DFT results

compound, symmetry, system, theory, remark, result
cubic AlIn3As4, "P-43m, no. 215", "Mg(i), an ordered alloy", HSE06 + a hydrogenic model with r²SCAN's band mass, "a lower state may be missing; spin-orbit coupling matters here, and is left out; this method missed its lab check", (+/2+) double donor level above the valence band 1.01 eV; (+/2+) double donor level below the conduction band 0.02 eV; (0/+) donor level above the valence band 1.04 eV; (0/+) donor level below the conduction band 0.00 eV
3R-molybdenum(IV) sulfide, "R3m, no. 160", "Si(S), on the 3a site with 3 Mo neighbours at a mean 2.40 Å", HSE, a lower state may be missing; a charge may not be stable, (2-/-) double acceptor level above the valence band 1.04 eV; (2-/-) double acceptor level below the conduction band 0.30 eV
monoclinic zirconium oxide, "P2_1/c, no. 14", Si(i), HSE, a lower state may be missing; the host's gap may be too narrow; this method missed its lab check, (2+/4+) transition level above the valence band 3.47 eV; (2+/4+) transition level below the conduction band 1.80 eV; (0/2+) transition level above the valence band 4.57 eV; (0/2+) transition level below the conduction band 0.69 eV
monoclinic hafnium zirconate, "P2_1, no. 4", "B(O), an ordered alloy, on the 2a site with 2 Zr + 1 Hf + 1 O neighbours at a mean 2.21 Å", DD-RSH-CAM, -, (-/+) transition level above the valence band 4.81 eV; (-/+) transition level below the conduction band 1.93 eV; (3-/-) transition level above the valence band 5.26 eV; (3-/-) transition level below the conduction band 1.48 eV
wurtzite cadmium(II) sulfide, -, B(i), r²SCAN+rVV10 with HSE06 band edges, a lower state may be missing, (0/+) donor level above the valence band 2.00 eV; (0/+) donor level below the conduction band 0.23 eV
wurtzite aluminium nitride, "P6_3mc, no. 186", "C(N)-Si(Al), in its lowest form at each charge", DD-r²SCAN, the pair may not be bound; not checked against measurements, "(+/2+) double donor level above the valence band 0.50 eV; pressure coefficient of the (+2/+1) transition level relative to the valence band maximum -11 meV/GPa; shift per unit pressure of the (+2/+1) trap depth measured from the conduction band edge, E_C − E_T 55 meV/GPa"
Ru atom dissolved interstitially in amorphous AlN, -, mean over cells' lowest sites, r²SCAN+rVV10 on r²SCAN geometries, not checked against measurements; a learned potential made the glass, (+/2+) double donor level above the valence band 0.57 eV; (0/+) donor level above the valence band 1.02 eV; (-/0) acceptor level above the valence band 1.83 eV
wurtzite GaN, P63mc, "Sb on N's site, in its lowest form at each charge", DD-r²SCAN, the spin is unsure; not checked against measurements, "(+/2+) double donor level above the valence band 0.79 eV; pressure coefficient of the (+2/+1) transition level relative to the valence band maximum 1 meV/GPa; shift per unit pressure of the (+2/+1) trap depth measured from the conduction band edge, E_C − E_T 37 meV/GPa"